{"compound": "Na2Zn2O3", "space_group": "P4_32_12", "system": "+2% (100) biaxial strain", "method": "GLLB-SC", "hole mass (harmonic mean over directions) [m_e]": 1.266}
{"compound": "ZrTi2N3", "space_group": "Immm", "system": "-2% (001) biaxial strain", "method": "PBE", "volume [Å³ per atom]": 10.2}
{"compound": "CsPbIClBr", "space_group": "Pmmm", "method": "PBEsol", "remark": "doubtful", "mean electronic relative permittivity": 4.381, "long-wavelength refractive index (mean over directions)": 2.093}
{"compound": "hexagonal BaZrSe3", "space_group": "P63/mmc", "method": "PBE", "lattice constant a [Å]": 7.234, "lattice constant c [Å]": 6.432, "density [g/cm³]": 5.303, "mean distance to the nearest neighbour [Å]": 2.882}
{"compound": "In2GaAlO6", "space_group": "Cm", "system": "+1% (001) biaxial strain", "method": "PBEsol", "longest distance from In to its first shell of neighbours [Å]": 2.302, "strain normal to the (001) plane [%]": -0.885}
{"compound": "ZrHfSe2Te2", "system": "2D sheet", "method": "WC", "work function [eV]": 4.90}
{"compound": "Hg5Se4Te", "space_group": "I-4m2", "method": "LDA", "lowest optical phonon at the zone centre (negative if imaginary) [cm⁻¹]": 15.87}
{"compound": "Ti8C5", "space_group": "R-3m", "system": "-0.75% (0001) biaxial strain", "method": "LDA", "density of states within about 0.4 eV of the Fermi level [states/eV per atom]": 0.514}
{"compound": "Ca2TiSnO6", "space_group": "P4/mmm", "method": "PBE", "density [g/cm³]": 4.540, "mean distance to the nearest neighbour [Å]": 2.113, "lattice constant a [Å]": 3.979, "lattice constant c [Å]": 7.920, "mean distance from the Sn site to its 6 nearest neighbours [Å]": 2.010}
{"compound": "Zr4GeSi7", "space_group": "C2", "method": "PET-OMat-S (machine-learned potential)", "lowest optical phonon at the zone centre (negative if imaginary) [cm⁻¹]": 91.16}
{"compound": "In6GaAlN8", "space_group": "Pm", "system": "6 GPa", "method": "GFN1-xTB (tight binding)", "volume [Å³ per atom]": 15.1}
{"compound": "Na2Cu2SeTe", "space_group": "P4mm", "method": "r2SCAN+rVV10", "hole mass (harmonic mean over directions) [m_e]": 0.325}